Calculated properties

## amorphous Si2N2O with 1.7 NH2, 3.4 OH and 3.4 NH per nm², after adsorbing 5.1 HCl per nm², 1.18 nm² cell
r2SCAN+rVV10 results
remark: a rebuilt layer, which a real surface needn't reach; one patch of a glass that a learned potential made; the starting surface has a lower form
mean Bader charge (added Cl held by hydrogen bonds alone): -0.77 e

## InGaZnO4 (amorphous), one Ne atom
transition-state theory on rev-vdW-DF2 on r2SCAN+rVV10 geometries results
remark: not checked against measurements; a learned potential made the glass; uncertain by an order of magnitude or more; a real film may be far more permeable; in some cells a lower path may be missing, or the top is approximate, as no saddle converged
log10 of the permeability in mol/(m s Pa) (dilute gas, 25 °C, median over 5 cells): -58.6
log10 of the permeability in mol/(m s Pa) (dilute gas, 200 °C, median over 5 cells): -42.2
log10 of the permeability in mol/(m s Pa) (dilute gas, 400 °C, median over 5 cells): -33.8

## single tantalum atom on the (100) face of aluminum
r2SCAN+rVV10 results
remark: this method missed its lab check on metal adatoms; a lower site may have been missed; probably depends on the cell's size; one such structure, met by chance
adsorption energy from the free atom, once it has entered or rearranged the surface: -7.752 eV

## 3-atom Mn cluster on the bare ZrN(100) surface, without surface reaction
RPBE results
remark: the same calculation in r2SCAN+rVV10 missed its lab check; the program warned about an electronic state; its magnetic state differs between methods
energy of the heaped or upright form less the flat-lying form: -0.13 eV

## adsorbate-free α-Al2O3(1-102), ordered monolayer of the phosphonic acid C6H7O3P (R-PO(OH)2 → RPO3H* + H*, R = phenyl, H* on a surface anion), 2.74 × 10¹⁴ molecules/cm², 2 per cell
rev-vdW-DF2 results
remark: this kind of calculation missed its lab check; such tilts were far too large; protons moved, so the layer isn't quite the equation's product
mean tilt of the tails from the surface normal: 54 degrees

## one S atom on free-standing h-BN monolayer with a four-atom pore (one N plus its three neighbours removed) lined by 6 substitutional O
HSE06-D3(BJ) on r2SCAN+rVV10 geometries results
remark: r2SCAN+rVV10 missed the one such barrier measured; a lower path may be missing; partly strain, at r2SCAN+rVV10's lattice constant
energy relative to the free atom (at the transition state for passing through): 0.78 eV
energy relative to an adatom on the pristine sheet (at the transition state for passing through): 1.56 eV

## hafnon (HfSiO4), La–H defect pair (La_Hf–H_i), charge 0, C1 symmetry, local vibrational mode: the 2nd highest of 4, a bend or wag of H across its bond to O
r2SCAN results
share of the mode's kinetic energy (on the defect's H): 0.90
share of the mode's kinetic energy (on an O 0.99 Å from the defect's H): 0.05
share of the mode's kinetic energy (on a nearby Si): 0.02
angle of the motion from the c axis (for the defect's H): 64 degrees

## aqueous-phase complexation reaction TaO(OH)3(H2O)2 + C6H9NO6 ⇌ Ta(C6H6NO6)(OH)2(H2O) + 3 H2O, ligand, in any protonation state: nitrilotriacetate
r2SCAN-D4/SMD//B3LYP-D4 with 12 explicit outer waters results
remark: not checked against measurements, and ωB97M-V/SMD's mean absolute error on binding constants is 2.5 log units; a structure keeps a stray imaginary mode
log10 of the equilibrium constant at 25 °C: 9.5

## shorted Hf0.5Zr0.5O2-based FeCAP (Pca21 phase, (001) orientation) with CoSi2(001) electrodes terminated by silicon, 8 cation planes thick, ordered alloy, fluorite-type CoSi2 strained to fit the film, abrupt single-domain model, polarization counted from cubic fluorite, with 1/2 O removed and 1/2 N added for each outermost cation at its top interface, at the top electrode
RPBE on r2SCAN+rVV10 geometries results
remark: the same calculation in r2SCAN+rVV10 missed its lab check; the electrode is strained by up to 5.1%; includes any change in the interface's bonding
change in the electron barrier on polarization switching (pointing away from the electrode minus toward it): -0.50 eV

## Ti (P63/mmc), free-standing 0.45 nm thick (10-11) film, 4 atomic layers, both faces Ti-terminated and cut 0.37 Å above the next layer
r2SCAN results
remark: not checked against measurements; magnetic here, unlike the bulk, perhaps spuriously
excess energy over the bulk crystal (0 K): 0.853 eV/atom
excess energy per nominal surface area (0 K): 1.76 J/m²

## the transition state of the gas-phase oxidative addition RuH2(PF3)3 + CH3CH2I → RuH2(C2H5)I(PF3)3, singlet path
ωB97X-D3(BJ) results
magnitude of the imaginary frequency: 366 cm-1
total Hirshfeld charge on the first reactant's atoms: -0.08 e

## the Σ59 (553)[1-10] symmetric tilt grain boundary in rock-salt TiN
RPBE results
remark: not checked against measurements
grain boundary energy: 2.094 J/m²